At the GGA-PBEsol level, BeHgZnS3 in Imm2 (-1.5% biaxial strain in the (100) plane) (remark: doubtful) shows an average high-frequency dielectric constant of 7.041 and a n_avg (long-wavelength limit, mean over directions) of 2.654.
At the GGA-PBEsol level, Al2CuAgS4 in I-42m, #121 (remark: doubtful) shows an average high-frequency dielectric constant of 6.569 and a n_avg (long-wavelength limit, mean over directions) of 2.563.
According to r²SCAN, GaAl3Zn4As4O4 in P1, #1 (remark: doubtful) has an average high-frequency dielectric constant of 7.714 and a n_avg (long-wavelength limit, mean over directions) of 2.777.
At the r²SCAN level, CsRbNa2Cd2O4 in Cm shows an average high-frequency dielectric constant of 3.641 and a n_avg (long-wavelength limit, mean over directions) of 1.908.
According to r²SCAN, AcCuOTe in P4/nmm (-1% biaxial strain in the (001) plane) has an average high-frequency dielectric constant of 7.393 and a n_avg (long-wavelength limit, mean over directions) of 2.719.
At the GGA-PBEsol level, Al2Cu2S3Te in C2, #5 (under biaxial strain of +2.25% in the (100) plane) (remark: doubtful) shows an average high-frequency dielectric constant of 7.939 and a n_avg (long-wavelength limit, mean over directions) of 2.818.
At the SOGGA level, TlRbO2 in R3m, #160 (remark: doubtful) shows an average high-frequency dielectric constant of 5.086 and a n_avg (long-wavelength limit, mean over directions) of 2.255.
According to GGA-PBEsol, ordered CdBr1.5Cl1.5 in C2, #5 has an average high-frequency dielectric constant of 3.186 and a n_avg (long-wavelength limit, mean over directions) of 1.785.
At the r²SCAN level, RhLiNa2H6 in P-3m1, #164 shows an average high-frequency dielectric constant of 3.008, a n_avg (long-wavelength limit, mean over directions) of 1.734 and a double refraction (ne − no) of 0.020.
According to GGA-PBEsol, Ba3WO6 in C2/m has an average high-frequency dielectric constant of 4.619 and a n_avg (long-wavelength limit, mean over directions) of 2.149.
According to GGA-PBEsol, Li2GeI4 in C2/m (on the lattice of Li2SnI4) has an average high-frequency dielectric constant of 5.042 and a n_avg (long-wavelength limit, mean over directions) of 2.245.
According to r²SCAN, Ca2GeSe4 in Ama2, #40 has an average high-frequency dielectric constant of 5.899 and a n_avg (long-wavelength limit, mean over directions) of 2.429.